First-principles data

formula	symmetry	functional	average ε_∞	long-wavelength index of refraction (isotropic average)	double refraction (n_e − n_o)
Zn2HgBeS4	I-42m	EV93	5.936	2.437	-0.096